crystal, symmetry, case, theory, result
GdFeO3-type ZrBaS3, -, "(100) surface, 10.8 Å thick", GGA-PBE, E_vac − E_VBM 5.76 eV
SnTiSe4, P2_1/m, "nanosheet, thickness 1 layer", PBE+D3(BJ), E_vac − E_VBM 5.49 eV
AlGaMgO4, Imma, "neutral V_Ga, 28-site supercell", GGA-PBEsol, calculated max. energy gap near E_F 3.539 eV; calculated energy of the lowest unoccupied state relative to the highest occupied state 0.000 eV
OsCoSb4, P2/m, -, LDA, V/N 20.1 Å³ per atom
NbTaNa2O6, R3, -, LDA, maximum phonon frequency at Γ (simulation cell) 938.3 1/cm; mixing energy relative to NaNbO3 and NaTaO3 in the R3c structure 1.460 meV per atom
RhRu, P4/mmm, -, PET-OMAD-S (machine-learned potential), θ_D from the mean sound velocity 552.5 K
MnK6O4, P6_3mc, "neutral V_O (8-fold site), 44-site supercell", GGA-PBEsol, maximum host-atom displacement 0.225 Å
InHg2AgY4, R-3m, "(11-20) surface, 10.3 Å thick", r²SCAN, density of states within about 0.2 eV of the Fermi energy 0.917 states/eV per atom